Simulation summary

Q: What does r2SCAN meta-GGA give for a neutral Si-site vacancy (VSi) in ScYSi2O7 [C2] (33-atom simulation cell, with respect to the elemental phases)?
A: The energy of formation is 15.77 eV.

Task: estimate the LAK result for a neutral Si-on-Ge antisite (next to 4 Ge) in Si3Ge5 [P-43m] (32-atom cell, Ge-rich).
Answer: energy of formation -0.03 eV

Task: estimate the r2SCAN meta-GGA result for a neutral O-site vacancy (VO) (site 2 of 2) in SiO2 [P6_322] (supercell of 36 atoms, under oxygen-rich conditions) (remark: doubtful: it includes the strain energy of another functional's geometry).
Answer: energy of formation 6.02 eV

Q: What does DFT-LDA give for a neutral native O interstitial (O_i) in InGa3GeO8 [P1] (26-atom simulation cell, with respect to the elemental phases)?
A: The energy of formation is 1.01 eV.

Task: estimate the revPBE+D3(BJ) result for a neutral Al-site vacancy (VAl) (site 4 of 6) in Al6As5Sb [P3m1] (36-atom simulation cell, with respect to the elemental phases) (remark: doubtful: it includes the strain energy of another functional's geometry).
Answer: energy of formation 3.61 eV

Q: What does DFT (PBE) give for a neutral Ta-site vacancy (VTa) in TaGe2 (tantalum germanide) [P3_212] (supercell of 27 atoms, under tantalum-rich conditions)?
A: The energy of formation is 2.07 eV.

Q: What does PET-OMat-S (machine-learned potential) give for a neutral N-site vacancy (VN) (site 2 of 4) in Sc2InN3 (scandium indium nitride) [C2/m] (24-atom simulation cell, with respect to the elemental phases)?
A: The energy of formation is 2.18 eV.

Q: What does LAK give for the neutral O interstitial (O_i) in MgGeN2 [P3m1] ((0001) biaxial strain ε = +2% (indexed on the ordered crystal's axes), 36 atoms per cell, elemental reference states) (remark: doubtful: it includes the strain energy of another functional's geometry)?
A: The energy of formation is -0.31 eV.

Q: What does DFT (PBEsol) give for neutral Ag on the W site (AgW) (site 2 of 2) in W3Ag intermetallic [P2/m] (supercell of 24 atoms, under silver-rich conditions) (remark: doubtful: it includes the strain energy of another functional's geometry)?
A: The energy of formation is 1.55 eV.

Q: What does DFT-LDA give for a neutral Sr-site vacancy (VSr) in cubic Laves phase SrAl2 (supercell of 48 atoms, under strontium-rich conditions) (remark: doubtful: it includes the strain energy of another functional's geometry)?
A: The energy of formation is 2.15 eV.

Task: estimate the r2SCAN+rVV10 result for a neutral S-site vacancy (VS) (site 2 of 3) in Mo2S3Te [P3m1] (24-atom simulation cell, with respect to the elemental phases).
Answer: energy of formation 3.62 eV

Task: estimate the MACE-MPA-0 (machine-learned potential) result for the neutral H interstitial (H_i) in CdI2-type FeI2 (supercell of 24 atoms, under iodine-rich conditions) (remark: doubtful: it includes the strain energy of another functional's geometry).
Answer: energy of formation 0.74 eV

Q: What does MACE-MPA-0 (machine-learned potential) give for the neutral Li interstitial (Li_i) in NbWMo2S8 (niobium tungsten molybdenum sulfide) [Pmm2] (24-atom simulation cell, with respect to the elemental phases) (remark: doubtful: it includes the strain energy of another functional's geometry)?
A: The energy of formation is -1.92 eV.

Q: What does LAK give for a neutral native Mo interstitial (Mo_i) in MoSeTe [P-6m2] (24-atom supercell at -0.75% equibiaxial strain parallel to (0001), pure elements as reservoirs) (remark: doubtful: it includes the strain energy of another functional's geometry)?
A: The energy of formation is 3.71 eV.

Q: What does DFT (PBEsol) give for the neutral O interstitial (O_i) in CaSb2 (calcium antimonide) [Cmcm] (supercell of 30 atoms, under calcium-rich conditions) (remark: doubtful)?
A: The energy of formation is -2.64 eV.

Task: estimate the r2SCAN meta-GGA result for a neutral Sb-site vacancy (VSb) in Ga6P3Sb2As [P1] (48-atom simulation cell, with respect to the elemental phases) (remark: doubtful).
Answer: energy of formation 2.58 eV

Q: What does DFT (PBEsol) give for neutral Ge on the Sn site (GeSn) (site 2 of 2) in Sn3GeO8 [Immm] (24-atom simulation cell, with respect to the elemental phases)?
A: The energy of formation is 0.41 eV.

Q: What does r2SCAN meta-GGA give for neutral Hf on the Ti site (HfTi) (site 1 of 2) in HfTi3N4 (hafnium titanium nitride) [C2/m] (32-atom simulation cell, with respect to the elemental phases) (remark: doubtful: it includes the strain energy of another functional's geometry)?
A: The energy of formation is 0.42 eV.

Task: estimate the DFT-LDA result for neutral Sn on the Ge site (SnGe) (site 2 of 3) in Sn2Si4C3Ge3 [P3m1] (36-atom simulation cell, with respect to the elemental phases) (remark: doubtful: it includes the strain energy of another functional's geometry).
Answer: energy of formation 0.95 eV

Q: What does PET-OMat-S (machine-learned potential) give for a neutral native Ga interstitial (Ga_i) in InGaN2 (indium gallium nitride) [P3m1] (36-atom simulation cell, with respect to the elemental phases)?
A: The energy of formation is 4.97 eV.

Q: What does DFT (PBEsol) give for the neutral O interstitial (O_i) in Mo3CrN4 (molybdenum chromium nitride) [P-3m1] (32-atom simulation cell, with respect to the elemental phases)?
A: The energy of formation is 1.59 eV.

Task: estimate the DFT (PBE) result for a neutral S-site vacancy (VS) (site 2 of 2) in Cd5S2SeTe2 [Cm] (30-atom simulation cell, with respect to the elemental phases) (remark: doubtful: it includes the strain energy of another functional's geometry).
Answer: energy of formation 2.46 eV

Q: What does SevenNet-0 (machine-learned potential) give for a neutral Sn-site vacancy (VSn) (next to 4 Ge) in SnGe (tin germanide) [P-3m1] (supercell of 32 atoms, under germanium-rich conditions)?
A: The energy of formation is 1.48 eV.

Task: estimate the DFT (PBEsol) result for a neutral Ge vacancy (site 3 of 3) in Nb2Mo2Ge3Si5 [Amm2] (36-atom cell, from the pure elements).
Answer: energy of formation 3.05 eV